* Bi₄Sb₂Se₉ (C2/m): r2SCAN+D3(BJ) hole mass (harmonic mean over directions) 0.403 m_e, energy of mixing from Bi2Se3 and Sb2Se3 in the P-3m1 structure -2.839 meV/atom
* Ti3Pt2NiGe3 (P3m1): r²SCAN hole mass (harmonic mean over directions) 0.762 m_e
* NaCrSe₂ (R3m): PBEsol hole mass (harmonic mean over directions) 3.898 m_e
* InSbS (C2/m), sheet, 4 layers: r2SCAN+D3(BJ) hole mass (harmonic mean over directions) 6.618 m_e
* Mg₆SeSTe₄ (Cm): LAK hole mass (harmonic mean over directions) 0.740 m_e
* PbSn₃S₄ (Pm): LDA hole mass (harmonic mean over directions) 0.170 m_e
* LiInF₃ (P1̄): PBEsol hole mass (harmonic mean over directions) 1.420 m_e, shear modulus (Hill average) 7.91 GPa, Young's modulus (Hill average) 21.65 GPa, Poisson's ratio (Hill average) 0.369, longitudinal speed of sound in a polycrystal 3.171 km/s
* Mg₂CdHf₃N₆ (P31m): r²SCAN hole mass (harmonic mean over directions) 0.529 m_e, energy of mixing from MgHfN2 and CdHfN2 in the P3m1 structure -0.487 meV/atom
* ordered MoSe₀.₅Te₁.₅ (C2/m): rMS-RPBEl hole mass (harmonic mean over directions) 2.368 m_e
* CoCl₃ (R3̄), ultrathin sheet, thickness of 2 layers: r2SCAN+rVV10 hole mass (harmonic mean over directions) 3.279 m_e
* Ti₃SnO₈ (Immm): PBEsol hole mass (harmonic mean over directions) 2.088 m_e, energy of mixing from SnO2 and TiO2 in the P42/mnm structure 28.54 meV/atom
* InAl2As3 (Pmn21): r²SCAN hole mass (harmonic mean over directions) 0.362 m_e
* ordered CsCuS₀.₅Se₀.₅ (Amm2): PBEsol (remark: doubtful) hole mass (harmonic mean over directions) 0.504 m_e
* InGa₅TeS₅ (Cm): rev-vdW-DF2 hole mass (harmonic mean over directions) 0.351 m_e
* B₂NP (Pmn2₁): r2SCAN+D3(BJ)-ATM hole mass (harmonic mean over directions) 0.349 m_e
* ordered Lu₂Zr₀.₅Ti₁.₅O₇ (R3̄m): r²SCAN hole mass (harmonic mean over directions) 1.350 m_e, median energy of the optical transitions 7.779 eV
* K2Ag2ZrTe4 (C222): BLYP hole mass (harmonic mean over directions) 0.765 m_e
* HfSnGe₂O₈ (Cmmm): r²SCAN hole mass (harmonic mean over directions) 1.561 m_e
* PbSnTe₂ (Amm2), ultrathin sheet, 1L: LDA hole mass (harmonic mean over directions) 0.086 m_e
* CsRbBr2F12 (R-3m): r²SCAN (remark: doubtful) hole mass (harmonic mean over directions) 8.710 m_e
* ordered ZrMo₁.₅W₀.₅O₈ (P1): PBEsol (remark: doubtful) hole mass (harmonic mean over directions) 2.141 m_e
* MgSi₂O₅ (Cmcm): MS0 hole mass (harmonic mean over directions) 2.817 m_e
* Y₃ScAl₂N₆ (C2/m): r²SCAN hole mass (harmonic mean over directions) 0.479 m_e, shear modulus (Hill average) 103.5 GPa, Young's modulus (Hill average) 257.0 GPa, energy of mixing from Sc2AlN3 and Y2AlN3 in the C2/m structure 40.40 meV/atom, Poisson's ratio (Hill average) 0.242, longitudinal speed of sound in a polycrystal 7.769 km/s
* MgCd4Se2Te3 (R3m): optB86b-vdW hole mass (harmonic mean over directions) 0.186 m_e
* ordered GaTe₀.₂₅Se₀.₂₅S₀.₅ (Pm): r2SCAN+D3(BJ)-ATM hole mass (harmonic mean over directions) 0.428 m_e
* CaAg2S2 (P-3m1): TM hole mass (harmonic mean over directions) 0.424 m_e
* CaYAsS (R3m): TASK hole mass (harmonic mean over directions) 0.465 m_e
* ordered Zn₀.₃₇₅Cd₀.₆₂₅Se₀.₁₂₅Te₀.₈₇₅ (Pmm2): r²SCAN hole mass (harmonic mean over directions) 0.225 m_e, median energy of the optical transitions 4.734 eV, energy of mixing from Zn8SeTe7 and Cd8SeTe7 in the Pmm2 structure 11.03 meV/atom
* BaSr₃Sb₂O (I4mm): PBEsol hole mass (harmonic mean over directions) 0.220 m_e, shear modulus (Hill average) 25.90 GPa, Young's modulus (Hill average) 64.04 GPa, elastic constant C11 84.50 GPa, elastic constant C12 24.87 GPa, elastic constant C13 22.53 GPa
* K₂NaH₃Cl₆ (C2/m): r²SCAN (remark: doubtful) hole mass (harmonic mean over directions) 1.551 m_e
* FrRbK2Br3Cl (Pm): PBEsol (remark: doubtful) hole mass (harmonic mean over directions) 1.650 m_e
* PdPt₃O₂Cl₄ (C2/m): HSE06 hole mass (harmonic mean over directions) 1.484 m_e, energy of mixing from Pd2OCl2 and Pt2OCl2 in the I41/amd structure -1.315 meV/atom